Compound & Space group & Theory & Result \\
\hline
indium titanium sulfide InTi$_4$S$_8$ & No. 216 & r2SCAN & band centre from the Fermi level (filled shells, S 3p) -3.67 eV \\
barium gallium arsenide Ba$_4$GaAs$_4$ & No. 137 & r2SCAN+rVV10 & band centre from the Fermi level (filled shells, As 4s) -9.36 eV; electrons per atom (filled shells, As 4p) 4.5; band centre from the Fermi level (filled shells, As 4p) -1.10 eV \\
K2AgEuCl6 & R-3m & r2SCAN+rVV10 & band centre from the Fermi level (filled shells, Eu 4f) -0.98 eV; electrons per atom (filled shells, Cl 3p) 5.5; band centre from the Fermi level (filled shells, Cl 3p) -2.50 eV \\
potassium cerium tin selenide K$_3$Ce$_3$SnSe$_8$ & No. 166 & r2SCAN+rVV10 & band centre from the Fermi level (filled shells, Sn 5s) -7.26 eV; electrons per atom (filled shells, Sn 5p) 1.9; electrons per atom (filled shells, Se 4p) 4.7; band centre from the Fermi level (filled shells, Se 4p) -2.33 eV \\
rubidium plutonium selenide Rb$_2$Pu$_3$Se$_6$ & No. 12 & r2SCAN+rVV10 & band centre from the Fermi level (filled shells, Se 4p) -2.40 eV \\
cadmium lead arsenide Cd$_2$PbAs$_2$ & No. 164 & r2SCAN+rVV10 & band centre from the Fermi level (filled shells, As 4s) -10.86 eV; electrons per atom (filled shells, As 4p) 4.3; band centre from the Fermi level (filled shells, As 4p) -2.67 eV \\
Y$_2$W$_2$Si$_2$C & No. 12 & r2SCAN & band centre from the Fermi level (filled shells, C 2p) -3.67 eV \\
YAgAs2 & I4/mmm & r2SCAN & band centre from the Fermi level (filled shells, As 4p) -2.72 eV \\
GeV$_4$Se$_8$ & No. 119 & r2SCAN & band centre from the Fermi level (filled shells, Se 4p) -3.29 eV \\
cesium nickel uranium telluride CsNiUTe$_3$ & No. 63 & r2SCAN+rVV10 & band centre from the Fermi level (filled shells, U 5f) -0.61 eV; electrons per atom (filled shells, Te 5s) 1.7; band centre from the Fermi level (filled shells, Te 5s) -10.99 eV; electrons per atom (filled shells, Te 5p) 4.5; band centre from the Fermi level (filled shells, Te 5p) -2.59 eV \\
Y6SbP2Te3 & C2/m & r2SCAN+rVV10 & band centre from the Fermi level (filled shells, P 3p) -3.40 eV; electrons per atom (filled shells, Te 5s) 1.6; band centre from the Fermi level (filled shells, Te 5s) -12.34 eV; electrons per atom (filled shells, Te 5p) 4.6; band centre from the Fermi level (filled shells, Te 5p) -3.96 eV \\
zirconium tantalum telluride Zr$_3$TaTe$_8$ & No. 166 & r2SCAN+rVV10 & band centre from the Fermi level (filled shells, Te 5p) -2.86 eV \\
La$_8$P$_3$Te$_4$S & No. 166 & r2SCAN+rVV10 & band centre from the Fermi level (filled shells, Te 5s) -11.81 eV; electrons per atom (filled shells, Te 5p) 4.4; band centre from the Fermi level (filled shells, Te 5p) -3.50 eV; electrons per atom (filled shells, S 3p) 4.5; band centre from the Fermi level (filled shells, S 3p) -4.53 eV \\
indium niobium telluride InNb$_6$Te$_8$ & No. 174 & r2SCAN & band centre from the Fermi level (filled shells, Te 5s) -11.90 eV; electrons per atom (filled shells, Te 5p) 4.2; band centre from the Fermi level (filled shells, Te 5p) -3.63 eV \\
sodium cerium chromium selenide Na$_3$CeCr$_2$Se$_6$ & No. 12 & r2SCAN & band centre from the Fermi level (filled shells, Se 4p) -3.22 eV \\
cesium cobalt plutonium selenide CsCoPuSe$_3$ & No. 63 & r2SCAN+rVV10 & band centre from the Fermi level (filled shells, Pu 5f) -1.14 eV; electrons per atom (filled shells, Se 4p) 4.7; band centre from the Fermi level (filled shells, Se 4p) -2.84 eV \\
indium telluride InTe$_3$ & No. 63 & r2SCAN+rVV10 & band centre from the Fermi level (filled shells, Te 5p) -3.12 eV \\
Ag$_2$SbSe$_3$ & No. 36 & r2SCAN+rVV10 & band centre from the Fermi level (filled shells, Se 4p) -2.83 eV \\
zinc tin arsenide ZnSn$_2$As$_3$ & No. 9 & r2SCAN+rVV10 & band centre from the Fermi level (filled shells, As 4s) -11.80 eV; electrons per atom (filled shells, As 4p) 3.8; band centre from the Fermi level (filled shells, As 4p) -3.90 eV \\
MgSn$_2$Bi intermetallic & No. 11 & r2SCAN+rVV10 & band centre from the Fermi level (filled shells, Bi 6p) -2.62 eV \\
Hf$_3$InC$_2$ MAX phase & - & r2SCAN & band centre from the Fermi level (filled shells, C 2p) -3.43 eV \\
Sn$_3$Sb$_2$Se & No. 14 & r2SCAN+rVV10 & band centre from the Fermi level (filled shells, Sb 5p) -3.14 eV; electrons per atom (filled shells, Se 4p) 4.5; band centre from the Fermi level (filled shells, Se 4p) -3.36 eV \\
Cs3TlMn2Cl9 & P-3m1 & r2SCAN+U+rVV10 & band centre from the Fermi level (filled shells, Mn 3d) -3.31 eV; electrons per atom (filled shells, Cl 3p) 5.6; band centre from the Fermi level (filled shells, Cl 3p) -2.45 eV \\
Ce2AgS4 & Fdd2 & r2SCAN & band centre from the Fermi level (filled shells, S 3p) -2.58 eV \\
lanthanum nickel arsenide LaNiAs$_2$ & No. 129 & r2SCAN & band centre from the Fermi level (filled shells, As 4s) -11.04 eV; electrons per atom (filled shells, As 4p) 3.6; band centre from the Fermi level (filled shells, As 4p) -3.29 eV \\
thallium manganese sulfide TlMn$_3$S$_6$ & No. 164 & r2SCAN+rVV10 & band centre from the Fermi level (filled shells, S 3p) -3.62 eV \\
scandium gold aluminum carbide Sc$_2$AuAlC & No. 123 & r2SCAN & band centre from the Fermi level (filled shells, C 2p) -3.64 eV \\
SrLa$_4$Bi$_5$ intermetallic & No. 71 & r2SCAN+rVV10 & band centre from the Fermi level (filled shells, Bi 6p) -1.17 eV \\
Tl3MnCr3Se8 & R-3m & r2SCAN & band centre from the Fermi level (filled shells, Cr 3d) -2.30 eV; electrons per atom (filled shells, Se 4p) 4.6; band centre from the Fermi level (filled shells, Se 4p) -2.90 eV \\
Sn$_6$SeS$_5$ & No. 12 & r2SCAN+rVV10 & band centre from the Fermi level (filled shells, S 3p) -4.03 eV \\
La$_6$GeAs$_3$P$_2$ & No. 12 & r2SCAN+rVV10 & band centre from the Fermi level (filled shells, P 3p) -1.54 eV \\
gadolinium nickel phosphide GdNi$_4$P$_2$ & No. 136 & r2SCAN & band centre from the Fermi level (filled shells, P 3p) -4.90 eV \\